Calculated properties

[RPBE ΔSCF on r²SCAN+rVV10 geometries] (111)-oriented TiN with one NH on every N site of the next growth layer, Hf atom (bonded to 4 Cl, and to 2 N of the surface) of intact adsorbed HfCl4, adsorbate coverage of 1.08 per nm² (remark: not checked against measurements; an idealized termination; less sure for a transition metal in a compound): Hf 4f7/2 BE shift from Hf with 4 bonded Cl neighbors in HfCl4 vapor (WF of the adsorbate-free surface added) = -5.16 eV
[HSE06 ΔSCF on r²SCAN+rVV10 geometries] aminated (001)-oriented monoclinic HfO2 with surface densities of 3.8 nm⁻² for bridging NH2 and 3.8 nm⁻² for bridging OH, surface Hf atom (bonded to 5 O and N, and to Cl of the adsorbate; 1.2 Å below the adsorbate-free surface's top heavy atom) beside intact adsorbed BCl3, adsorbate coverage of 0.95 per nm² (remark: its lab check passed, but had no case like this; the surface is metastable, as it has a lower form; less sure for a transition metal in a compound): Hf 4f7/2 binding energy shift relative to the substrate peak = 0.29 eV